Task: estimate the r2SCAN meta-GGA result for SnZr11N16 (#6).
Answer: formation energy -1.62 eV per atom

Q: What does r2SCAN+rVV10 give for Sr3B3N4SCl (#36)?
A: The formation energy is -1.59 eV per atom.

Q: What does r2SCAN+U give for Ti7NiO16 (#11)?
A: The formation energy is -2.93 eV per atom.

Task: estimate the r2SCAN meta-GGA result for MgSrSi (#129).
Answer: formation energy -0.48 eV per atom